When the (101) facet of ZnAl2Se4 (I-42m) (thickness t = 4.9 Å) is calculated with HSE, the average distance from each atom to its closest neighbor is 2.393 angstrom, the separation of the film's two opposite outermost atomic planes is 3.479 angstrom and the min. internuclear distance is 2.345 angstrom.
When the (10-10) facet of Sc4Rh2NiGa (R-3m) (thickness t = 3.9 Å) is calculated with r²SCAN, the average distance from each atom to its closest neighbor is 2.520 angstrom, the separation of the film's two opposite outermost atomic planes is 3.015 angstrom and the min. internuclear distance is 2.353 angstrom.
When the (010) facet of La3Pt4Ge2 (C2/m) (thickness t = 6.5 Å) is calculated with GGA-PBEsol, the average distance from each atom to its closest neighbor is 2.648 angstrom, the separation of the film's two opposite outermost atomic planes is 4.724 angstrom and the min. internuclear distance is 2.398 angstrom.
We ran r²SCAN on the (101) facet of Ca4AlSn3 (I4/mcm) (thickness t = 10.6 Å) and found that its average distance from each atom to its closest neighbor is 2.984 angstrom, its separation of the film's two opposite outermost atomic planes is 9.222 angstrom and its min. internuclear distance is 2.623 angstrom.
We ran r²SCAN on the (100) surface of BaGaAl (P4/nmm) (11.1 Å film) and found that its average distance from each atom to its closest neighbor is 2.913 angstrom, its separation of the film's two opposite outermost atomic planes is 9.428 angstrom and its min. internuclear distance is 2.676 angstrom.
We ran r²SCAN on the (111) surface of L12 TiAl3 (Pm-3m) (9.1 Å film) and found that its average distance from each atom to its closest neighbor is 2.725 angstrom, its separation of the film's two opposite outermost atomic planes is 7.198 angstrom and its min. internuclear distance is 2.675 angstrom.
When the (101) facet of YCu4Zn2 (I4/mmm) (thickness t = 3.9 Å) is calculated with r²SCAN, the average distance from each atom to its closest neighbor is 2.493 angstrom, the separation of the film's two opposite outermost atomic planes is 2.256 angstrom and the min. internuclear distance is 2.383 angstrom.
We ran HSE on the (110) facet of Pb6S5Te (P2/m) (thickness t = 7.3 Å) and found that its average distance from each atom to its closest neighbor is 2.724 angstrom, its separation of the film's two opposite outermost atomic planes is 6.072 angstrom and its min. internuclear distance is 2.647 angstrom.